| Crystal | Case | Functional | Remark | Isotropic ⁶⁹Ga hyperfine coupling a [MHz] | Axial ⁶⁹Ga hyperfine coupling b (A∥ = a + 2b) [MHz] |
|---|---|---|---|---|---|
| GaN | complex formed by a Fe-for-Ga substitution and a F-for-N substitution (Fe_Ga–F_N), charge +1, spin 2, about Cs symmetry, nucleus: Ga with 4 N at 1.94 to 1.95 Å, 3.01 Å from the atom with the most spin, mean of 2 alike | DD-PBE0 on HSE06 geometries | the isotropic part lacks core polarization | 9.20 | 0.92 |